{"compound": "α-Al2O3(0001)-supported Zn_4 cluster (bare support)", "system": "unreacted on the surface", "method": "HSE06+D3(BJ)//r²SCAN+rVV10", "remark": "the same calculation in r2SCAN+rVV10 missed its lab check; the flat form isn't level", "energy of the heaped or upright form less the flat-lying form [eV]": -0.16}
{"compound": "a 2-atom Au cluster on α-cristobalite SiO2(101) with 4.9 single silanols per nm²", "system": "unreacted with the surface", "method": "rev-vdW-DF2", "remark": "the same calculation in r2SCAN+rVV10 missed its lab check; may include a change of the surface itself; the flat form isn't level", "energy of the heaped or upright form less the flat-lying form [eV]": -0.18}
{"compound": "4-atom tungsten cluster on the (110) surface of molybdenum", "system": "unreacted on the surface", "method": "r²SCAN+rVV10", "remark": "this method missed its lab check", "energy of the heaped or upright form less the flat-lying form [eV]": 2.45}
{"compound": "Ag_3 cluster on the clean GaN(10-10) surface", "system": "unreacted on the surface", "method": "DFT-PBEsol", "remark": "the same calculation in r2SCAN+rVV10 missed its lab check", "energy of the heaped or upright form less the flat-lying form [eV]": 0.61}
{"compound": "5-atom molybdenum nucleus on the surface of monolayer WSe2", "system": "unreacted on the surface", "method": "r²SCAN+rVV10", "remark": "this method missed its lab check", "energy of the heaped or upright form less the flat-lying form [eV]": -1.65}
{"compound": "Co_2/F-TiN(111) (full F layer on the next N sites)", "system": "unreacted on the surface", "method": "r²SCAN+rVV10", "remark": "this method missed its lab check; rests on an intact structure that is metastable against reacting with the surface; an idealized termination", "energy of the heaped or upright form less the flat-lying form [eV]": -0.17}
{"compound": "a 5-atom Al cluster on monolayer 1T-PtSe2", "system": "unreacted with the surface", "method": "DFT-PBEsol", "remark": "the same calculation in r2SCAN+rVV10 missed its lab check; rests on an intact structure that is metastable against reacting with the surface; the program warned about an electronic state; the flat form isn't level", "energy of the heaped or upright form less the flat-lying form [eV]": -0.04}
{"compound": "adsorbed manganese cluster of 3 atoms on clean distorted cubic TaN(100)", "system": "unreacted on the surface", "method": "DFT-PBEsol", "remark": "the same calculation in r2SCAN+rVV10 missed its lab check; a much lower form may have been missed; rests on an intact structure that is metastable against reacting with the surface; a soft, vacancy-free slab, unlike the real crystal", "energy of the heaped or upright form less the flat-lying form [eV]": 2.24}